Calculated properties

LDA predicts that PbSrNb2O6 in P4/mmm has a near-Fermi-level density of states (DOS, window half-width ≈ 0.2 eV) of 0.324 states/eV per atom.
LDA gives GaInNAs in R3m, no. 160 (at a pressure of 8 GPa) a near-Fermi-level density of states (DOS, window half-width ≈ 0.2 eV) of 0.099 states/eV per atom.
PBEsol gives Sr2TiNbO6 in P4/mmm (+1.5% biaxial strain in the (001) plane) a near-Fermi-level density of states (DOS, window half-width ≈ 0.2 eV) of 0.202 states/eV per atom, a strain energy of 6.547 meV/atom and an average of the two in-plane principal stresses (tension taken as positive) of 5.686 GPa.
PBEsol predicts that RuZrSr2O6 in I4/m, no. 87 (biaxially strained by +4.5% in the (001) plane) has a near-Fermi-level density of states (DOS, window half-width ≈ 0.2 eV) of 0.269 states/eV per atom, a spin polarization near E_F of -92.29 %, a maximum local spin moment of 1.039 μ_B, a strain energy of 49.22 meV/atom and an average of the two in-plane principal stresses (tension taken as positive) of 12.90 GPa.